First-principles data

formula  symmetry  case  observed  functional  work function Φ [eV]
tetragonal SmRhSi₃ (001)  I4mm, #107  terminated by Rh over 2 Si  -  r2SCAN meta-GGA  4.47
tetragonal LaAlGe (lanthanum aluminum germanide)  I4₁md, #109  (001) surface, terminated by a half-occupied layer of La over Ge  -  r2SCAN meta-GGA  2.65
hexagonal ZrRuAs (112̄1)  -  terminated by 2 As over 2 Zr  -  r2SCAN meta-GGA  3.92
hexagonal TaNb₂B₆ (101̄3)  P6/mmm, #191  terminated by 3 B over TaNb₂  -  r2SCAN meta-GGA  4.35
cubic Ba₂EuReO₆ (110)  Fm3̄m, #225  terminated by 2 O over Ba₂EuReO₂  -  r2SCAN meta-GGA  2.82
orthorhombic Ca₂YAu₃ (010)  Cmmm, #65  terminated by Ca over Au  -  r2SCAN meta-GGA  2.95
MnIr4  I4/m  (121) surface, ending in MnIr4 over MnIr4  -  r2SCAN meta-GGA  5.20
T′-type La326 (001)  -  terminated by NiO₂ over La  -  r2SCAN meta-GGA  5.87
orthorhombic Ta₃B₄ (011)  Immm, #71  terminated by a half-occupied layer of Ta over B  -  r2SCAN meta-GGA  4.50
trigonal BiPtTeO₆ (101̄3)  P3̄1c, #163  terminated by O over PtO₂  -  r2SCAN meta-GGA  5.61
L10 PdZn (001)  P4/mmm, #123  terminated by a half-occupied layer of Zn over Pd  -  r2SCAN meta-GGA  4.09
cubic Ba₃Bi₄O₁₂ (100)  Im3̄m, #229  terminated by 4 O over 4 Bi  -  r2SCAN meta-GGA  5.14
cubic PtSnTe (110)  P2₁3, #198  terminated by Pt₂SnTe over 2 Sn  -  r2SCAN meta-GGA  4.46
hexagonal Zr₅Sn₃Se (0001)  P6₃/mcm, #193  terminated by Zr (out of Zr₂Se) over Zr₃Sn₃  -  r2SCAN meta-GGA  3.27
UIrSi3  I4mm  (101) surface, ending in U over Si  -  r2SCAN meta-GGA  2.69
La4B4Br5  C2/m  (001) surface, ending in half a plane of Br over Br and La  -  r2SCAN+rVV10  3.65
A15 Mo3Ge  Pm-3n  (100) surface, ending in Mo over Mo2Ge  -  r2SCAN meta-GGA  3.96
orthorhombic RuSi₂ (001)  Cmce, #64  terminated by Ru over 2 Si  -  r2SCAN meta-GGA  4.90
cubic Fe₁₁Si₅ (110)  Pm3̄m, #221  terminated by Fe₆Si₂ over Fe₅Si₃  -  r2SCAN meta-GGA  4.74
tetragonal Zr₂WSi₂ (110)  P4/mbm, #127  terminated by a half-occupied layer of Si over Zr  -  r2SCAN meta-GGA  4.12
tetragonal ScZrTi₂As₂ (103)  I4mm, #107  terminated by Ti over As and Sc  -  r2SCAN meta-GGA  3.68
IrPt3Si4  Pm  (001) surface, ending in Si over Ir  -  r2SCAN meta-GGA  4.64
skutterudite iridium triphosphide (110)  Im3̄, #204  terminated by a half-occupied layer of P over 2 P  -  r2SCAN meta-GGA  5.04
orthorhombic HfZr₂NiIr₂Ga₃ (011)  Amm2, #38  terminated by Ga over ZrNiGa, Ga, Ir and Hf  -  r2SCAN meta-GGA  4.29
BeGeSb2  I-42d  (101) surface, ending in half a plane of Sb over Be  -  r2SCAN+rVV10  4.45
cubic GaSi₂₃ (100)  Pm3̄n, #223  terminated by 2 Si over 4 Si  -  r2SCAN meta-GGA  4.98
SrIrO4  Pbcm  (001) surface, ending in O over IrO  -  r2SCAN meta-GGA  6.85
hexagonal Ni₂Si₃ (0001)  P6₃/mmc, #194  terminated by Si over Ni  -  r2SCAN meta-GGA  4.47
tetragonal SrPd₂P₂ (001)  I4/mmm, #139  terminated by a half-occupied layer of P over 2 Pd  -  r2SCAN meta-GGA  4.65
cubic Li₂PtSb (111)  F4̄3m, #216  terminated by Li over Sb  -  r2SCAN meta-GGA  2.86
orthorhombic Ho₂AlSi₂ (011)  Immm, #71  terminated by HoSi over Al  -  r2SCAN meta-GGA  3.54
fluorite-type nickel disilicide (110)  -  terminated by NiSi₂ over NiSi₂  NiSi2 (Fm-3m): work function 5.03 eV  r2SCAN meta-GGA  4.61